DFT results

* monoclinic Sr3WO6 [P21/c]: r2SCAN ε(0) 20.5
* trigonal IrSF [P3m1]: r2SCAN and r2SCAN+rVV10 ε(0) 14.2
* orthorhombic Ba2In2O5 [Pmm2]: r2SCAN ε(0) 16.4
* triclinic MgMnF5 [P-1]: r2SCAN+U and HSE06 ε(0) 5.7
* colquiriite-type LiCaNiF6: r2SCAN+U and PBEsol+U ε(0) 7.3
* monoclinic Na3AlF6 [P21/c]: r2SCAN ε(0) 6.1 [lab value: static permittivity 6 (bulk value)]
* orthorhombic BaB4S7 [Pmn21]: r2SCAN ε(0) 9.6
* rhombohedral RbYO2 [R-3m]: r2SCAN ε(0) 14.1
* K2FeP2O7 [P-421m]: r2SCAN+U and HSE06 ε(0) 5.6
* CaGe2VO7 [C2]: r2SCAN+U and HSE06 ε(0) 16.3
* hexagonal Sc2(HPO3)3 [P63/m]: r2SCAN ε(0) 5.8
* Ba2LuNbO6 [Fm-3m]: r2SCAN (remark: has imaginary modes) ε(0) 45.7
* orthorhombic Mn2(HPO3)F2 [Pnma]: r2SCAN+U and HSE06 ε(0) 7.0
* rhombohedral HgIn4P4S [R3m]: r2SCAN and r2SCAN+rVV10 ε(0) 14.4
* trigonal Ca9O2F14 [P-3]: r2SCAN ε(0) 7.5
* CuZnW2O8 [P1]: r2SCAN and HSE06 ε(0) 16.2